According to HSE, tetragonal Zr2NbIn [P4/mmm, tetragonal] has an electronic DOS in a window of about ±0.2 eV centered on the Fermi energy of 0.789 states/eV per atom and a mean Fermi velocity ⟨v_F⟩ of 4.197 10⁵ m/s.

According to N12, Pb2Mg2SeSTe2 [Pm] has a V/N of 26 Å^3/atom.